At the r2SCAN ΔSCF on r2SCAN+rVV10 geometries level, a surface Si atom (bonded to 4 Si; 2.4 Å below the surface's top heavy atom; one of 9 alike) of Si(111), with one F on each top Si atom (remark: an idealized termination) shows a Si 2p3/2 core ionization energy (vacuum-level reference, calibrated using one measured peak) of 105.70 eV, a Si 2p3/2 chemical shift referenced to the substrate's own Si 2p3/2 line of -0.28 eV, a ΔBE_initial(Si 2p3/2) vs. substrate peak of -0.43 eV and a final-state term of ΔE_B(Si 2p3/2) relative to the substrate peak of 0.15 eV.
At the r2SCAN ΔSCF on r2SCAN+rVV10 geometries level, a surface Si atom (bonded to Si and 2 Ge, and to I of the adsorbate; 0.6 Å below the adsorbate-free surface's top heavy atom) beside reacted SiH2I2 (split into H2ISi (on Ge and Si) and I (on Si)) on pristine Si0.5Ge0.5(100) with buckled dimers in a p(2×2) arrangement (at a coverage of 0.82/nm²) (remark: its lab check passed, but had no case like this; one random arrangement of the alloy; other products may be lower) shows a Si 2p3/2 BE (vs. E_vac of the adsorbate-free surface, one-point calibration to experiment) of 104.76 eV, a Si 2p3/2 chemical shift referenced to the substrate's own Si 2p3/2 line of 0.55 eV, a ΔBE_initial(Si 2p3/2) vs. substrate peak of 0.57 eV and a final-state term of ΔE_B(Si 2p3/2) relative to the substrate peak of -0.02 eV.
At the r2SCAN ΔSCF on r2SCAN+rVV10 geometries level, a surface Si atom (bonded to 3 Co and 3 Si, and to C of the adsorbate; 0.6 Å above the adsorbate-free surface's top heavy atom) beside intact adsorbed acetone on clean CoSi2(111) surface with Si–Co–Si trilayer termination (at a coverage of 0.91/nm²) (remark: its lab check passed, but had no case like this; a bond of the surface opens) shows a Si 2p3/2 binding energy (referenced to the Fermi level, calibrated to one measured line) of 99.32 eV, a Si 2p3/2 chemical shift referenced to the substrate's own Si 2p3/2 line of -0.07 eV, a ΔBE_initial(Si 2p3/2) vs. substrate peak of -0.21 eV and a final-state term of ΔE_B(Si 2p3/2) relative to the substrate peak of 0.14 eV.
According to HSE06 ΔSCF on r2SCAN+rVV10 geometries, a surface Si atom (bonded to 3 O, and to Cl of the adsorbate; 1.5 Å below the adsorbate-free surface's top heavy atom) beside reacted ZrCl4 (split into Cl3Zr (on O) and Cl (on Si)) on dried non-crystalline SiO2 with strained, surface-exposed Si and free OH at an areal density of 1.4 nm⁻² (at a coverage of 0.69/nm²) (remark: its lab check passed, but had no case like this; one small patch, and a learned potential made the glass; the surface is metastable, as it has a lower form; other products may be lower) has a Si 2p3/2 BE (vs. E_vac of the adsorbate-free surface, one-point calibration to experiment) of 109.23 eV and a Si 2p3/2 chemical shift referenced to the substrate's own Si 2p3/2 line of 0.38 eV.
According to r2SCAN ΔSCF on r2SCAN+rVV10 geometries, a Si atom (in C3H9Si; bonded to 3 C, and to O of the surface) of reacted SiMe3(OMe) (split into C3H9Si (on O) and CH3O (on Hf)) on surface-hydroxylated m-HfO2(-111) (2.3 OH_t and 2.3 OH_br per nm²) (at a coverage of 0.76/nm²) (remark: its lab check passed, but had no case like this; other products may be lower) has a Si 2p3/2 BE (vs. E_vac of the adsorbate-free surface, one-point calibration to experiment) of 106.21 eV.
At the r2SCAN ΔSCF on r2SCAN+rVV10 geometries level, a surface Si atom (bonded to 4 Ni and Si, and to O of the adsorbate; 0.1 Å above the adsorbate-free surface's top heavy atom) beside intact adsorbed acetone on clean NiSi(010) surface (indexed in Pnma with b as the shortest axis) (at a coverage of 0.89/nm²) (remark: its lab check passed, but had no case like this; the thin slab distorts; the surface is metastable, as it has a lower form) shows a Si 2p3/2 binding energy (referenced to the Fermi level, calibrated to one measured line) of 99.76 eV, a Si 2p3/2 chemical shift referenced to the substrate's own Si 2p3/2 line of 0.19 eV, a ΔBE_initial(Si 2p3/2) vs. substrate peak of 0.00 eV and a final-state term of ΔE_B(Si 2p3/2) relative to the substrate peak of 0.19 eV.
According to PBEsol ΔSCF on r2SCAN+rVV10 geometries, a Si atom (in C3H9Si; bonded to 3 C, and to O of the surface) of reacted SiMe3Cl (split into C3H9Si (on O) and Cl (on In)) on (111)-oriented bixbyite In2O3 with a bare surface (at a coverage of 0.56/nm²) (remark: its lab check passed, but had no case like this; other products may be lower) has a Si 2p3/2 BE (vs. E_vac of the adsorbate-free surface, one-point calibration to experiment) of 105.47 eV.
At the PBEsol ΔSCF on r2SCAN+rVV10 geometries level, a surface Si atom (bonded to 3 N, and to N of the adsorbate; 0.2 Å below the adsorbate-free surface's top heavy atom; one of 2 alike) beside the adsorbed product of the step Hf(NEtMe)4 → Hf(NEtMe)3* + NEtMe* on adsorbate-free β-Si3N4(0001) (at a coverage of 0.67/nm²) (remark: its lab check passed, but had no case like this; the surface is metastable, as it has a lower form; the product may have lower forms) shows a Si 2p3/2 BE (vs. E_vac of the adsorbate-free surface, one-point calibration to experiment) of 107.16 eV and a Si 2p3/2 chemical shift referenced to the substrate's own Si 2p3/2 line of 0.44 eV.